Calculated properties

Q: What does r²SCAN+rVV10 give for Tl3PO3S (#148)?
A: The density is 7.29 g/cm³, the energy above competing phases is 78 meV/atom and the cohesive energy is 4.12 eV/atom.

Experiment gives SnS (Pnma) a band gap of 1.09 eV.
Task: estimate the r²SCAN+rVV10 result for SnS (R3m).
Answer: calculated band gap 0.23 eV

Q: What does DFT (r2SCAN) give for Na4MgCr3O12 (#15)?
A: The magnetic moment is 0.00 μB/atom.

Task: estimate the r²SCAN+rVV10 result for CsBaAs (Pnma).
Answer: magnetic moment 0.00 μB/atom

In the lab, ZnSiAs2 (I-42d) shows a band gap of 1.74 eV.
Task: estimate the DD-RSH-CAM with spin-orbit coupling result for chalcopyrite ZnSiAs2 (I-42d).
Answer: calculated band gap 1.70 eV

Task: estimate the DFT (r2SCAN) result for RbRhO2 (R-3m).
Answer: magnetic moment 0.00 μB/atom

Task: estimate the DFT (r2SCAN) result for LaAu5 (#191).
Answer: highest vibration at Γ, without the longitudinal shift 187 cm⁻¹ and lowest optical vibration -19 cm⁻¹

Q: What does DFT (r2SCAN) give for SrCa(TeO3)2 (#14)?
A: The volume is 16.2 Å³/atom.